DFT results

A surface Ge atom (bonded to 3 Ge, and to C of the adsorbate; 0.4 Å below the adsorbate-free surface's top heavy atom) beside intact adsorbed dicobalt hexacarbonyl tert-butylacetylene on bare Ge(100), with buckled dimers (p(2×2)) (coverage 0.78 per nm²) was studied in r2SCAN+rVV10 (remark: partly dissociated, with a bond stretched by over 18%), where its shortest Ge–Ge bond equals 2.47 Å, its d_max(Ge–Ge) equals 2.48 Å and its Ge–C(ads) bond length equals 2.06 Å. a single O vacancy near where noncrystalline Al₂O₃ meets the (112̄0) face of ZnO (at a depth of 3.5 Å in amorphous Al₂O₃ from interface 2, 3-fold coordinated by Al) was studied in DFT-HSE06 (remark: one site in one model; one charge is only metastable; a nearby site is lower; a lower state of another sort isn't counted; not converged with the cell's size; a lower structure may be missing; this method missed its lab check; includes rebonding), where its optical (vertical) defect level for charge +1 → +2, referenced to the valence band edge of ZnO equals 0.71 eV, its structural relaxation energy after vertical charging, q = +1 to q = +2 equals 2.17 eV and its 1D configuration coordinate offset ΔQ, charge states +2/+1 equals 7.5 amu^½ Å. Within ωB97M-V/SMD//B3LYP-D4 with 12 explicit outer waters, the aqueous [Mo(C₂H₄O₇P₂)(H₂O)₄]⁻ ion (octahedral, quartet, ligand bound by 2 phosphoryl O, protonated at alcohol O; ligand, in any protonation state: 1-hydroxyethane-1,1-diphosphonate) is found to have a net IAO charge on the outer-sphere waters of -0.16 e. Within PBEsol (partly with r2SCAN force constants) + T-matrix, interstitial H in diamond cubic Si [Fd-3m] (charge +1) (remark: not checked against measurements; rough, as an atom is too loosely held to be harmonic; rough, as it relaxed to another structure than r2SCAN's; that move may be an artifact of one k-point; rough, as its distortion may be an artifact of one k-point) is found to have a minimum resonant phonon-scattering frequency, sharp or broad, from the phase shifts δ(ω) of 2.9 THz. α-PbO2-type TiO2 with 1 In for Ti and 1 Sb for Ti in 16 formula units (lowest arrangement found, stress-free) was studied in HSE06 on r2SCAN+rVV10 geometries (remark: the same calculation in r2SCAN+rVV10 missed its lab check; the rutile cell can't hold a distortion that may lower it; these methods wrongly put other TiO2 phases below rutile; the α-PbO2-type cell's phonons weren't tested), where its energy with the rutile phase taken as zero equals -10.0 meV per formula unit. A Ga_W-Va_W pair in W (at the lowest point of the migration energy curve) was studied in DFT-r2SCAN (remark: the same calculation in PBEsol missed its lab check), where its lowest principal elastic dipole moment (positive sign: defect expands the lattice) equals -16.1 eV, its middle principal value of the elastic dipole tensor Pij (positive = expands the crystal) equals -11.9 eV and its maximum eigenvalue of the elastic dipole tensor Pij (positive = expansive) equals -11.9 eV. Within HISS, O_i in a-In-Ga-Zn-O (In:Ga:Zn = 2:3:1) (where, in charge state 0, a peroxide bond joins an O bound to Ga (2.09 Å) and In (2.26, 2.42 Å) with an O bound to In (2.18, 2.28 Å), EF at the conduction band bottom, referenced to half the energy of O₂) (remark: a learned potential made the glass; not checked against measurements, and a related check on crystals missed; a single hole may be bound too weakly; one site in one model; includes a lasting rearrangement of the glass; a lower form of another sort isn't counted) is found to have a defect formation energy, q = -1 of -0.46 eV. Within DFT-r2SCAN, an O atom (bonded to 1 In and 2 Ga; 1.56 Å from the defect) at interstitial H (charge +1; as a hydroxyl; nearest metals Ga at 2.3 Å, Zn at 2.4 Å, Zn at 2.4 Å, Ga at 2.7 Å and Zn at 2.7 Å) in amorphous 1:3:2 indium-gallium-zinc oxide (remark: such values missed their lab check; a learned potential made the glass; the sign means little, as η is near 1) is found to have a NQCC C_Q for ¹⁷O of -4.44 MHz and an electric-field-gradient (EFG) asymmetry η of 0.97. A N_O-Va_O pair in MgO (charge 0, spin 1/2, about C2v symmetry, nucleus: O with 6 Mg at 2.09 to 2.13 Å, 2.09 Å from the atom with the most spin, mean of 4 alike) was studied in DFT-HSE06, where its p-projected spin magnetization within the atom's PAW sphere equals 0.014 electrons. K migration by the vacancy mechanism in Ni2Si [Pnma] (on Ni's site, paired with a vacancy of Ni, axes b < a < c, rich limits set by the pure elements or spontaneous vacancies, ignoring other compounds) was studied in RPBE on r2SCAN geometries (remark: the same calculation in r2SCAN missed its lab check; an upper bound; diffusion in real samples may be far faster), where its diffusion activation energy at the equilibrium vacancy concentration under Ni-rich conditions equals 2.02 eV and its diffusion activation energy at the equilibrium vacancy concentration under Si-rich conditions equals 1.25 eV. A Li_Al-S_N pair in AlN (charge +1, spin 1, about Cs symmetry, nucleus: Al with 4 N at 1.86 to 1.93 Å, 1.93 Å from the atom with the most spin, mean of 2 alike) was studied in DD-PBE0 on HSE06 geometries, where its ²⁷Al quadrupolar coupling constant equals 7.74 MHz and its atomic spin population (Voronoi partitioning) equals 0.004 electrons. Within r2SCAN + T-matrix and Boltzmann transport, Cl on P's site in zinc-blende GaP [F-43m] (neutral, Cl relaxed off the site, 1e20 defects/cm³) (remark: this method missed its lab check; rough, as an atom is too loosely held to be harmonic) is found to have an avg. phonon-defect scattering rate (ΔM only, f = 0.5 THz) of 3.7e-05 ns⁻¹, an avg. phonon-defect scattering rate (ΔM only, f = 1 THz) of 0.00065 ns⁻¹, an avg. phonon-defect scattering rate (ΔM only, f = 1.5 THz) of 0.0038 ns⁻¹, an avg. phonon-defect scattering rate (ΔM only, f = 2 THz) of 0.016 ns⁻¹ and an avg. phonon-defect scattering rate (ΔM only, f = 3 THz) of 0.16 ns⁻¹. A Pd_Al center in ordered In₀.₁₂₅Al₀.₈₇₅N [Cm] (ordered alloy, Wyckoff position 2a, coordinated by 4 N at an average distance of 1.91 Å) was studied in DD-RSH-CAM (remark: less sure for a partly filled d or f shell), where its donor level (+1/0) above Ev equals 1.16 eV, its donor ionization energy (+1/0) equals 4.05 eV, its acceptor ionization energy (0/−1) equals 2.55 eV, its acceptor level (0/−1) below Ec equals 2.66 eV, its double acceptor level (−1/−2) above Ev equals 3.64 eV and its double acceptor level (−1/−2) below Ec equals 1.58 eV. Within harmonic transition-state theory on r2SCAN+rVV10//rev-vdW-DF2, the reaction AlH(acac)* → AlH* + acac* on Al/Cu-terminated η2-CuAl(001) (axes b < c < a) (acac: acetylacetonate) (remark: the same calculation in rev-vdW-DF2 missed its lab check on barriers; a much lower path may exist; DFT didn't follow the whole path) is found to have a 200 °C forward rate constant, log10(k/s⁻¹) of -3.9, a 300 °C forward rate constant, log10(k/s⁻¹) of -0.6, a 400 °C forward rate constant, log10(k/s⁻¹) of 1.7 and a log10 of the backward rate constant in site⁻¹ s⁻¹ at 300 °C and unit coverages of 6.1. Within r2SCAN+rVV10 on rescaled r2SCAN geometries, interstitial Cl in HfC [Fm-3m] (another low site, Cl takes a site of C and pushes that atom out, Cl next to 6 Hf and 6 C, host C displaced off the lattice sites, 0.04 Å from the nearest ideal C site) (remark: not checked against measurements) is found to have an energy relative to the most stable r2SCAN site (Cl with 6 Hf and 2 C neighbors, host C displaced off the lattice sites) excluding zero-point energy of 0.12 eV. Within r2SCAN+rVV10//rev-vdW-DF2, the surface reaction MoBr₄* + Si* ⟶ MoBr₃* + SiBr* over a hexagonal MoSi₂(101̄1) slab with Si termination (remark: this method puts whole depositions too far uphill; the surface itself rearranges) is found to have a reaction energy with each species adsorbed separately of -0.20 eV. Within PBEsol on r2SCAN geometries, Au on Ti's site in amorphous Ti47N33O20 (mean over sites) (remark: not checked against measurements; a learned potential made the glass) is found to have a substitutional energy with respect to bulk gold and bulk titanium of 4.84 eV. near-interface Ge_Si in the SiO₂/Si₃N₄ system (d = 0.9 Å from interface 2 into a-SiO₂, first shell 1 N / 3 O) was studied in DFT-HSE06 (remark: one site in one model), where its net spin moment of the cell at charge 0 equals 0.00 Bohr magnetons, its shortest bond length of the Ge atom, to O, charge state 0 equals 1.742 Å and its IAO charge of the Ge atom, charge state 0 equals 1.61 e. adsorbed atomic H on Si-terminated NbSi₂(101̄2) precovered with 5.9 × 10¹⁴ N atoms/cm² (1.53 nm² surface supercell) was studied in rev-vdW-DF2 (remark: the surface itself rearranges; the layer has a lower arrangement that the search missed), where its smallest bond length between H of the adsorbate and Si of the surface equals 1.55 Å. Within optB88-vdW//rev-vdW-DF2, cyclo[CH₂CH₂CHCHCH₂CHCHCH](ads) → cyclo[CH₂CHCHCH₂CHCHCHCH](ads) + H(ads) over Al/Cu-terminated θ-CuAl₂(101) (remark: the same calculation in rev-vdW-DF2 missed its lab check) is found to have an activation energy from the adsorbed reactant of 1.13 eV. A C_N-S_N pair in BN [F4̄3m] (charge +1, spin 1/2, about Cs symmetry, nucleus: B with 3 N at 1.54 to 1.55 Å and 1 C at 1.70 Å, 1.7 Å from the atom with the most spin) was studied in r2SCAN on HSE06 geometries (remark: in a test radical the isotropic part was over 25% off the all-electron value), where its ¹¹B isotropic HFCC equals 23.5 MHz and its axial part b of the boron-11 hyperfine tensor (where A∥ = a + 2b) equals 12.8 MHz. Within DD-PBE0 on HSE06 geometries, an In_Hf-Si_Hf pair in monoclinic HfO₂ [P2₁/c] (q = 0, S = 1/2, approximately C1 symmetry) (remark: a lower, rearranged state exists) is found to have a total spin population on the Hf atoms of -0.02 electrons, a total spin population on the In atoms of 0.00 electrons, a total spin population on the O atoms of 1.02 electrons and a total spin population on the Si atoms of 0.00 electrons. Within rev-vdW-DF2, H₂O/Ir(100) is found to have a smallest bond length between O of the adsorbate and Ir of the surface of 2.27 Å and an intra-adsorbate O–H bond length of 0.98 Å. Within PBEsol + harmonic transition-state theory on rescaled r2SCAN geometries and vibrations, interstitial Ar diffusion in TiAl₃ [I4/mmm] (Ar on the Al site with that Al atom displaced, fastest direction, in the (001) plane, 1 bar Ar, dilute limit, no compound formation) (remark: not checked against measurements; the lowest interstitial has a host atom off its site, which may take a high barrier to reach; in the undisturbed crystal it would dissolve less, bind to vacancies much more strongly and perhaps move faster; one saddle of the network is mostly a move of host atoms, with an assumed prefactor; reaching this path from the most stable site may cost more) is found to have a log₁₀ of the permeability Φ (atoms m⁻¹ s⁻¹) at 100 °C of -108.4, a log₁₀ of the permeability Φ (atoms m⁻¹ s⁻¹) at 400 °C of -53.1 and a log₁₀ of the permeability Φ (atoms m⁻¹ s⁻¹) at 800 °C of -27.4.